DFT results

r²SCAN+rVV10 predicts that Cd3Hg3Se2Te4 in Cm has a formation energy per atom of -0.37 eV/atom.